| compound | space group | theory | result |
|---|---|---|---|
| monoclinic In3NAsSb | #8 | PET-OMAD-S (machine-learned potential) | GH 16.48 GPa; isotropic Young's modulus in the Voigt–Reuss–Hill (VRH) scheme 45.14 GPa; Poisson's ratio (Hill) 0.370; polycrystalline longitudinal elastic wave velocity vl 3.630 km s⁻¹; vt (polycrystal) 1.651 km s⁻¹; θD from elastic constants 188.5 K |
| tetragonal Ca3PClBr2 | #123 | DFT-PBEsol | GH 26.67 GPa; isotropic Young's modulus in the Voigt–Reuss–Hill (VRH) scheme 65.79 GPa; single-crystal elastic constant C11 99.59 GPa; single-crystal elastic constant C12 14.08 GPa; single-crystal elastic constant C13 12.13 GPa; single-crystal elastic constant C33 94.53 GPa |
| orthorhombic AgZn4 | #71 | PET-OMat-S (machine-learned potential) | GH 18.78 GPa; isotropic Young's modulus in the Voigt–Reuss–Hill (VRH) scheme 51.88 GPa; Poisson's ratio (Hill) 0.381; polycrystalline longitudinal elastic wave velocity vl 3.528 km s⁻¹; vt (polycrystal) 1.545 km s⁻¹; θD from elastic constants 207.9 K |
| trigonal Ag3AlGa2S6 | #157 | hybrid DFT (HSE06) | GH 26.90 GPa; isotropic Young's modulus in the Voigt–Reuss–Hill (VRH) scheme 72.44 GPa; energy of mixing ΔE_mix (reference states: AgAlS2 and AgGaS2, both in space group P3m1) 1.098 meV atom⁻¹; Poisson's ratio (Hill) 0.346; polycrystalline longitudinal elastic wave velocity vl 4.765 km s⁻¹; vt (polycrystal) 2.310 km s⁻¹ |
| tetragonal Rb2OsO4 | #121 | DFT (r2SCAN) | GH 3.20 GPa; isotropic Young's modulus in the Voigt–Reuss–Hill (VRH) scheme 9.00 GPa; single-crystal elastic constant C11 29.86 GPa; single-crystal elastic constant C12 13.09 GPa; single-crystal elastic constant C13 11.53 GPa; single-crystal elastic constant C33 19.08 GPa |
| tetragonal Sc5RuAu4 | #123 | PET-MAD-S 1.6 (machine-learned potential) | GH 47.28 GPa; isotropic Young's modulus in the Voigt–Reuss–Hill (VRH) scheme 123.9 GPa; single-crystal elastic constant C11 170.8 GPa; single-crystal elastic constant C12 72.05 GPa; single-crystal elastic constant C13 85.54 GPa; single-crystal elastic constant C33 152.6 GPa |
| monoclinic Hf3ZnGa3 | #12 | PET-OMat-S (machine-learned potential) | GH 63.47 GPa; isotropic Young's modulus in the Voigt–Reuss–Hill (VRH) scheme 161.3 GPa; Poisson's ratio (Hill) 0.271; polycrystalline longitudinal elastic wave velocity vl 4.356 km s⁻¹; vt (polycrystal) 2.442 km s⁻¹; θD from elastic constants 308.4 K |
| tetragonal CsRbPdH4 | #119 | SevenNet-l3i5 (machine-learned potential) | GH 4.31 GPa; isotropic Young's modulus in the Voigt–Reuss–Hill (VRH) scheme 11.42 GPa; Γ-point frequency of the computational cell's topmost phonon branch 1891 1/cm; energy of mixing ΔE_mix (reference states: Rb2PdH4 and Cs2PdH4, both in space group I4/mmm) 5.978 meV atom⁻¹; Poisson's ratio (Hill) 0.325; polycrystalline longitudinal elastic wave velocity vl 2.281 km s⁻¹ |